Simulation summary

crystal & space group & system & theory & remark & electron affinity [eV] \\
\hline
ordered Hf0.5Zr0.25Ti0.25NBr & Fmm2, no. 42 & free-standing 2D crystal, 2 layers & SCAN & doubtful & 5.15 \\
ordered In0.5Ga0.5Te & - & free-standing 2D crystal & DFT-PBEsol & doubtful & 3.91 \\